DFT results

harmonic transition-state theory on optB88-vdW//rev-vdW-DF2 predicts that HCOOH* → HCOO* + H* on Rh(111) already carrying 6.0 × 10¹⁴ Cl adatoms/cm² (1.01 nm² cell) (remark: the same calculation in rev-vdW-DF2 missed its lab check on clean surfaces' barriers) has a lg(k_fwd/s⁻¹) at 200 °C of 8.6, a lg(k_fwd/s⁻¹) at 300 °C of 9.4, a lg(k_fwd/s⁻¹) at 400 °C of 9.9 and a lg(k_rev/s⁻¹) at 300 °C, site-normalised, unit coverages of 7.8.
harmonic transition-state theory on optB88-vdW//rev-vdW-DF2 gives the reaction Ru(acac)* + O* → Ru* + CH3C(O)2CHC(CH3)O* on Ru(10-15) (acac: acetylacetonate) (remark: the same calculation in rev-vdW-DF2 missed its lab check on barriers; a much lower path may exist) a base-10 logarithm of the per-site forward rate constant in s⁻¹ at 200 °C and unit coverages of -12.1, a base-10 logarithm of the per-site forward rate constant in s⁻¹ at 300 °C and unit coverages of -7.7, a base-10 logarithm of the per-site forward rate constant in s⁻¹ at 400 °C and unit coverages of -4.6 and a lg(k_rev/s⁻¹) at 300 °C, site-normalised, unit coverages of 1.7.
harmonic transition-state theory on RPBE//rev-vdW-DF2 gives the surface reaction CH2C(ads) + O(ads) → CHC(ads) + OH(ads) on Mo(321) a base-10 logarithm of the per-site forward rate constant in s⁻¹ at 200 °C and unit coverages of 0.4, a base-10 logarithm of the per-site forward rate constant in s⁻¹ at 300 °C and unit coverages of 2.7, a base-10 logarithm of the per-site forward rate constant in s⁻¹ at 400 °C and unit coverages of 4.3 and a lg(k_rev/s⁻¹) at 300 °C, site-normalised, unit coverages of 1.5.
harmonic transition-state theory on rev-vdW-DF2 gives the reaction Ir(CH2CHCH2)2* + H* → Ir(CH2CHCH2)* + CH3CHCH2* on Ir(211) (remark: this method missed its lab check on barriers) a base-10 logarithm of the per-site forward rate constant in s⁻¹ at 200 °C and unit coverages of 0.4, a base-10 logarithm of the per-site forward rate constant in s⁻¹ at 300 °C and unit coverages of 2.6, a base-10 logarithm of the per-site forward rate constant in s⁻¹ at 400 °C and unit coverages of 4.1 and a lg(k_rev/s⁻¹) at 300 °C, site-normalised, unit coverages of 4.0.